When Li4Mg4As3P (#215) is calculated with PBEsol+D3(BJ) (remark: doubtful: it includes the strain energy of another functional's geometry), the energy relative to the composition-weighted average of LiMgP and LiMgAs in their F-43m forms is 2.299 meV/atom.
When Li2Mg2AsP (#115) is calculated with MACE-MPA-0 (machine-learned potential), the energy relative to the composition-weighted average of LiMgP and LiMgAs in their F-43m forms is 10.42 meV/atom.